DFT results

- ordered LuTa₀.₅Nb₀.₅Se₄ (No. 3): PBEsol (remark: doubtful: the cell and its end members may not have kept one structure) energy of mixing from LuTaSe4 and LuNbSe4 in the P2/c structure 0.062 meV/atom
- SnCu₂Y (No. 139), on the lattice of YRh2Sn: vdW-DF2 density of states within about 0.2 eV of the Fermi level 0.377 states/eV per atom, mean Fermi velocity 7.141 10⁵ m/s
- AgLa₅ (No. 123): PBEsol lowest optical phonon at the zone centre (negative if imaginary) 40.89 cm⁻¹
- Fr2NaH3 (I4/mmm): LDA+SOC calculated smallest direct gap 2.338 eV